gas-phase metathesis MoOCl4 + SiH3N(CH3)2 → MoO(N(CH3)2)Cl3 + SiH3Cl by PW6B95-D3(BJ)//ωB97X-D3(BJ) (remark: not checked against measurements) -> activation enthalpy ΔH‡ at 298 K for the singlet pathway from isolated reactants 7.0 kJ mol⁻¹
β-Si3N4 (space group P63/m), Si on N's site next to Ti on Si's site, charge +3, Cs symmetry, local vibrational mode: the 2nd highest of 4, mostly of atoms other than the defect's Si, in a phonon gap by HSE06 at r2SCAN's lattice (remark: its lab check passed, but had no case like this) -> mode frequency (harmonic) 829 cm-1
isolated Mg⁰–Pb⁰ atom pair, most stable electronic state found, E = 0 for the dissociated atoms by scalar-relativistic ωB97M-V (remark: not checked against measurements; lacks spin-orbit coupling, which matters here) -> interatomic potential at 1 Å 130.5 eV, interatomic potential at 1.1 Å 84.82 eV, interatomic potential at 1.2 Å 56.29 eV, interatomic potential at 1.3 Å 38.05 eV, interatomic potential at 1.4 Å 26.16 eV, interatomic potential at 1.5 Å 18.18 eV
silicon at the Σ17 (530) symmetric grain boundary with tilt axis [001] in body-centred cubic molybdenum, substitutional solute on the Mo site, 3.46 atoms nm⁻² by r2SCAN + Landauer transport (remark: this method missed its lab check on pure metals' clean boundaries; may not be converged) -> added area-specific resistance vs. the undoped boundary -0.029 fΩ m², RA 0.831 fΩ m², R̄ 49.9 %, area-normalised Landauer conductance, G/A 0.6005 ×10¹⁵ S/m²
a-HfAl2O5, reaction Al-O + NH3 → Al-NH2 + H-O of one molecule with one Al-O bond, for one representative 1.85 Å Al–O bond, attacked Al coordinated by 5 O, leaving O by 3 Al, at 100° and 131° to the breaking bond by PBE0-D3(BJ) on r2SCAN+rVV10 geometries (remark: the same calculation in r2SCAN+rVV10 missed its lab check on reaction energies; a learned potential made the glass; other bonds change too; the search is unsure in glasses with a metal) -> reaction energy relative to the gas-phase molecule and the pristine glass (negative = exothermic) 1.46 eV
bare Cu(111), reaction Ru(tmm)(CO)3 → Ru(tmm)(CO)2* + CO* (Ru(tmm)(CO)3 = tricarbonyl(trimethylenemethane)ruthenium) at a full inhibitor layer of butylamine (bound by BuNH2 → C4H10N* + ½ H2; 6.1 per nm²), less one molecule per cell,, 1.48 nm² cell by rev-vdW-DF2//r2SCAN+rVV10 (remark: not checked against measurements) -> reaction energy to the adsorbed products, relative to the separated reactants 2.60 eV
aqueous Si-N scission with HF2⁻ as the etching species (Si(CH3)(OH)2-NHSiH3 cluster for SiCN), 3 added explicit waters, c(etchant) = 1 mol/L, along the associative path by r2SCAN-D4/SMD//B3LYP-D4 (remark: this method missed its lab check; the change with temperature is unreliable; ωB97M-V's Si-N barriers are far below those from measured etch rates) -> log10(k_Eyring/s⁻¹) per bond at 80 °C with 1 mol/L etchant 2.9
gas-phase dissociation BBr3(SMe2) → BBr3 + Me2S by CCSD(T)//ωB97X-D3(BJ) (remark: not checked against measurements) -> bond cleavage energy at 0 K 0.84 eV
amorphous oxide with a metal composition of In:Ga:Zn = 1:2:1, In atom (with a share of the trapped electrons; neighbours O at 2.10, 2.17, 2.38 and 2.42 Å; nearest metal In at 2.81 Å; 3.99 Å from the defect) at interstitial H (charge -1; as a hydroxyl; nearest metals Zn at 2.3 Å, Zn at 2.4 Å, Ga at 2.5 Å, In at 2.7 Å and In at 3.0 Å) by HSE06 on r2SCAN geometries (remark: such values missed their lab check, which had only other elements; a learned potential made the glass; metals trap two of the electrons, and in HSE06 such forms are almost never as stable as charge +1) -> indium-115 quadrupolar coupling C_Q 333 MHz, quadrupolar asymmetry parameter ηQ 0.50
low-density amorphous InGaZnO4 (5.24 g/cm³), O atom (bonded to 1 Ga and 2 Zn; 3.39 Å from the defect) at an O vacancy holding one H (charge +1; as H on metal; the missing O was bonded to 2 Ga and 1 Zn; nearest metals Ga at 1.8 Å, Ga at 1.9 Å, Zn at 2.6 Å, Zn at 3.0 Å and Zn at 3.2 Å) by HSE06 on r2SCAN geometries (remark: such values missed their lab check; a learned potential made the glass) -> ¹⁷O quadrupolar coupling constant C_Q 5.01 MHz
tricarbonyl(2,3-dimethylbutadiene)ruthenium adsorbed on TiN(111), with a full layer of O in the places of the next N, molecular adsorption, coverage 1.08 nm⁻² by r2SCAN+rVV10 (remark: an idealized termination) -> adsorption-induced deformation energy of the surface 0.01 eV, adsorbate preparation energy 0.01 eV, interaction energy between the distorted adsorbate and distorted surface -0.63 eV, nonlocal vdW term of the adsorption energy -0.53 eV
TiAl (space group P4/mmm, #123), freestanding 0.45-nm-diameter nanowire oriented along the [100] direction, indices of the four-atom cell, 4 atoms per repeat, as Al2Ti2 by PBEsol on rescaled r2SCAN geometries -> maximum magnetic moment per atomic site 0.80 Bohr magnetons, min. on-site moment μ_min (negative if antiparallel to μ_max) -0.03 Bohr magnetons, Σμ_i over all atoms in the 4-atom cell 1.54 Bohr magnetons
the gas-phase oxidative addition Ru(C2H5)Cp(CO) + H2O → RuH(C2H5)Cp(OH)(CO) by transition-state theory with Eckart tunneling on PBE0-D3(BJ)//ωB97X-D3(BJ) (remark: the same calculation in ωB97M-V missed its lab check on rates; may be far slower at low pressure) -> decadic logarithm of the reaction rate constant in cm³ per molecule per second at 100 °C in the high-pressure limit -27.8, decadic logarithm of the reaction rate constant in cm³ per molecule per second at 200 °C in the high-pressure limit -24.8, decadic logarithm of the reaction rate constant in cm³ per molecule per second at 300 °C in the high-pressure limit -22.7, decadic logarithm of the reaction rate constant in cm³ per molecule per second at 400 °C in the high-pressure limit -21.3
reaction Al(Me-amd)(CH3)2* → Al(CH3)2* + Me-amd* on Rh(111), Me-amd: N,N'-dimethylacetamidinate by rev-vdW-DF2 (remark: this method missed its lab check) -> intrinsic activation energy of the surface step, from the adsorbed reactant 0.33 eV, energy of the activated complex relative to the reactant in the gas phase -2.17 eV
a-SiO2 with an OH site density of 4.1 sites/nm², reaction O-H* + Ru(EtCp)2 → O-Ru(EtCp)* + EtCpH (Ru(EtCp)2 = bis(ethylcyclopentadienyl)ruthenium) at a full inhibitor layer of butyltrihydroxysilane (bound by Si(nBu)(OH)3 + H* → SiC4H11O2* + H2O; 2.8 per nm²), less one molecule per cell,, A = 1.45 nm², P = 10 Pa by transition-state theory on ωB97M-V//r2SCAN+rVV10 (remark: not checked against measurements; an unconfirmed saddle; one patch of a glass that a learned potential made; the separated products may be too high; the slab has a lower form; with estimated vibrations) -> log10(r_net / s⁻¹) per site at 150 °C, competing reactions neglected -19.2, log10(r_net / s⁻¹) per site at 250 °C, competing reactions neglected -16.1, log10(r_net / s⁻¹) per site at 350 °C, competing reactions neglected -14.0
H/4H-SiC(0001) (1 ML, Si on-top sites), band of the bend of SiH bonded to three C (24 modes per cell), A_cell = 1.0 nm² by r2SCAN+rVV10 -> min. harmonic freq. in the band 768 cm-1, highest harmonic normal-mode frequency within the band 827 cm-1
isolated H⁰–Ne⁰ atom pair, most stable electronic state found, E = 0 for the dissociated atoms by scalar-relativistic LDA (remark: not checked against measurements) -> interatomic potential at 0.6 Å 13.62 eV, interatomic potential at 0.7 Å 8.267 eV, interatomic potential at 0.8 Å 5.543 eV, interatomic potential at 0.9 Å 3.965 eV, interatomic potential at 1 Å 2.905 eV, interatomic potential at 1.1 Å 2.127 eV
otherwise clean Si(001)-2×1 with one Sn atom occupying the closest equivalent top site that is not bonded to the site, reaction H* + H* → H2(g) (recombinative desorption) at neighbouring atoms of two dimers in one row (Si-H and Si-H), lateral cell area of 2.36 nm² by r2SCAN+rVV10 (remark: a bare dimer is flat rather than buckled in some state) -> transition-state interatomic distance of the H–H bond made in the reaction 0.81 Å, R(Si-H) in the transition-state geometry, shorter of the two bonds broken 2.21 Å, TS bond length of the longer of the two Si–H bonds that are cleaved 2.21 Å, lower bound on the imaginary frequency of the transition state 245 cm-1
gaseous AlMe2(Me-amd), name: (N,N'-dimethylacetamidinato)dimethylaluminium by ωB97M-V//ωB97X-D3(BJ) (remark: not checked against measurements; the ion is at best metastable; a dipole-bound anion wouldn't show in this basis) -> adiabatic electron affinity Eea -0.72 eV
amorphous In2O3 containing an O_i defect, site geometry at q = 0: peroxide, O(1)–In 2.13, 2.32 Å, O(2)–In 2.18, 2.20, 2.47 Å by HISS (remark: a learned potential made the glass; not checked against measurements, and a related check on crystals missed; a single hole may be bound too weakly; one site in one model) -> (0/-) CTL below the CBM 1.67 eV, (-/2-) CTL below the CBM 1.37 eV, (0/-) CTL above the VBM 1.17 eV, (-/2-) CTL above the VBM 1.47 eV
otherwise uncovered silicon (001) surface with 2×1 periodicity, reaction Cl* + H* → HCl(g) (recombinative desorption) at facing atoms of two dimer rows (Si-Cl and Ge-H), lateral cell area of 2.36 nm² by r2SCAN+rVV10 (remark: this method missed its lab check on barriers; a state with two lone dangling bonds may have a lower, spin-polarized form) -> forward reaction barrier, Ea,fwd 1.97 eV, reverse reaction barrier relative to the adsorbed product state 0.07 eV, maximum uphill energy along the full pathway through desorption, from any state to any later one 2.29 eV
h-BN-like AlN with 6.25% B substitution on the cation sublattice, layers constrained to be planar, cell and ions relaxed to zero stress, single Al45B3N48 SQS cell by HSE06 on r2SCAN+rVV10 geometries (remark: this method missed its lab check) -> theoretical Eg (counting any defect levels) 4.42 eV
La-doped wurtzite ZnO with La on 12.5% of cation sites and charge-compensating vacancies on 6.25% of cation sites, σ = 0, monodomain, single SQS configuration, Zn39La6O48 by HSE06 (remark: not checked against measurements) -> elastic tensor component C11 164 GPa, elastic tensor component C12 100 GPa, elastic tensor component C13 85 GPa, elastic tensor component C33 170 GPa, elastic tensor component C44 37 GPa
m-HfO2, interstitial N (N_{i}), charge +2, C1 symmetry, atom: the defect's N, with 2 O and 4 Hf as neighbours by r2SCAN -> Einstein frequency along the stiffest axis (all other atoms fixed) 902 cm-1, ν̃_E (intermediate-stiffness axis, all other atoms fixed) 753 cm-1, single-atom vibrational frequency in the softest direction with all other atoms frozen 299 cm-1